Computed values

Compound	Space group	Case	Functional	Result	experiment
Al2RhTi	P-6m2, no. 187	-	WC	electronic DOS in a window of about ±0.2 eV centered on the Fermi energy 0.813 states/eV per atom; mean magnitude of the group velocity on the Fermi surface 3.347 10⁵ m/s	-
KMgH3	Pm-3m	-	HSE06 hybrid DFT	calculated direct gap Eg,dir 5.949 eV	-
matlockite-type BaClF	-	-	HSEsol	calculated direct gap Eg,dir 6.668 eV	-
L12 AuCu3	Pm-3m	at 12 GPa	GGA-PBEsol	calculated bandgap energy 0.00 eV	AuCu3 (Pm-3m) at ambient pressure: band gap 0 eV (a metal, no gap)